1. Cr3B2 (#127): DFT-r2SCAN volume per atom 9 A^3/atom
2. Mg2HgZn2Se5 (#119): r2SCAN+rVV10 r2SCAN Boltzmann-transport lattice thermal conductivity κ_l along the best-conducting direction at 300 K 3.14 W/(m K)
3. MgHgTe2 (R3m): r2SCAN+rVV10 volume per atom 34 A^3/atom
4. NbSe2I2 (#12): strained cells' levels (r2SCAN, without spin-orbit coupling) deformation potential constant for holes 0.8 eV
5. Ni4AlSi3 (#146): DFT-r2SCAN net spin moment 0.0 μ_B/atom
6. Tl2Ca3I8 (#12): the Bethe-Salpeter equation (on r2SCAN's bands) BSE-calculated electron–hole binding energy of the lowest-lying spin-singlet exciton 0.686 eV, E(S_1) − E(T_1) 349.1 meV, oscillator strength of the first bright exciton along its strongest polarization direction 3.85 per nm³, first bright exciton's total oscillator strength 1.28 per nm³, E(first non-dark singlet) − E(S_1) 0.000 meV, energy of the first bright exciton relative to the lowest singlet exciton 0.000 meV
7. ZrTi2Ga4 (I4/mmm): DFT-r2SCAN rigidity modulus 77 GPa, elastic modulus (E) 191 GPa
8. La5IrS4 (I4/mmm): DFT-r2SCAN rigidity modulus 39 GPa, elastic modulus (E) 102 GPa
9. TiTeSe (P3m1): r2SCAN+D4 bulk modulus B 30 GPa
10. stannite Cu2HgGeS4 (#121), (001) face: DFT-r2SCAN ionisation energy 5.1 eV
11. AlCrO3 (#148), temperature: 300: DFT-HSE06 fraction of the scattering of heat-carrying phonons arising from four-phonon (4ph) processes in an HSE06 Boltzmann transport calculation at 300 K 2.1 %, phonon mean free path at which the normalized cumulative κ_L reaches 0.5 (BTE with HSE06, T = 300 K) 74.4 nm
12. Zr3N4 (Pnma): DFT-r2SCAN calculated min. direct gap 0.20 eV [expt.: Zr3N4 (cubic (c-Zr3N4), I-43d): band gap 1.6 eV]
13. Ruddlesden–Popper Sr3Ti2O7 (I4/mmm): DD-r2SCANH with spin-orbit coupling DD-r2SCANH minimum direct gap minus fundamental gap 0.26 eV
14. CdGaON (#26): Boltzmann equation in r2SCAN (remark: without scattering by electrons) ratio of largest to smallest principal lattice thermal conductivity at 300 K from the phonon Boltzmann equation at the r²SCAN level 1.89, 300 K lattice thermal conductivity (LTC) in the lowest-κ direction from r2SCAN Boltzmann transport calculations 12.25 W/(m K), average κ_L at 300 K (BTE, r2SCAN) 17.77 W/(m K)
15. YScSe3 (#63): r2SCAN+rVV10 formation energy per atom -2.1 eV atom⁻¹
16. Cu2GeTe2Se (#44): the Boltzmann equation for a metal (on r2SCAN's electron-phonon coupling, with PBEsol's spin-orbit correction) electron MFP at 300 K (r²SCAN, incl. SOC correction if any) 10.8 nm, ρ_ph(300 K) from r2SCAN with any SOC correction 82.38 μΩ-cm, electrical resistivity of a square nanowire 8 nm wide at 300 K (r2SCAN, with any SOC correction) 106.1 μΩ-cm, Drude relaxation time at 300 K (r2SCAN, with any spin-orbit correction) 25.5 fs, r2SCAN electrical resistivity anisotropy ratio (max/min, including any SOC correction) 2.22, r2SCAN electron-phonon resistivity at 300 K in the lowest-resistivity direction, including any SOC correction 55.40 μΩ-cm
17. ilmenite-type MnSnO3 (R-3): r2SCAN+U largest local moment 4.21 μ_B, magnetization 0.00 T, energy gain of the FM state over the most stable alternative spin configuration -13 meV per magnetic atom
18. LiGeTe2 (#2), (100) face: DFT-r2SCAN surface formation energy 0.1 J/m2
19. TlSmTe2 (#166): r2SCANh (remark: 4f levels left out) calculated min. direct gap 2.07 eV, calculated band gap including spin-orbit coupling 1.16 eV
20. PdAsSe (P213): r2SCAN+rVV10 degree of current spin polarization (negative when minority-spin dominated) 0.00 %, root mean square Fermi velocity 4.16 10⁵ m/s, lowest plasma frequency ω_p along any direction 3.61 eV, ρλ figure of merit 17.3 10⁻¹⁶ Ω m², resistivity times electron mean free path along the axis where the product is smallest 17.3 10⁻¹⁶ Ω m², resistivity–mean free path product along the least favorable axis 17.3 10⁻¹⁶ Ω m²
21. Mg2HgTe3 (#9): HSEsol clamped-ion dielectric permittivity ε(∞) 6.40, lowest optical phonon frequency at Γ 26 cm^-1, ω_max(Γ) with LO–TO splitting 281 cm^-1
22. Ti4GaAl5 (P4/m), spin-orbit: if heavy: r2SCAN with the coupling to phonons Sommerfeld coefficient γ (r2SCAN, SOC-corrected where applicable) 17.26 mJ/(mol K²)
23. Cu2HgSnTe2Se2 (#5): r2SCAN+rVV10 calculated density 6.63 g/cm^3, energy above the lowest-energy combination of other phases 23 meV per atom, E_coh 3.09 eV atom⁻¹, electronic density of states at the Fermi level N(E_F) 0.01 per eV per atom
24. chalcopyrite MgSiAs2: DFT-r2SCAN electron DOS mass 0.36 m₀, hole density-of-states effective mass 0.41 m₀, minimum CB to CB+1 separation ΔE_min around the CBM 0.67 eV, electron effective mass in the lightest direction 0.34 m₀, m*_e along the heaviest axis 0.41 m₀, splitting between the spin-up and spin-down conduction band minima 0.00 eV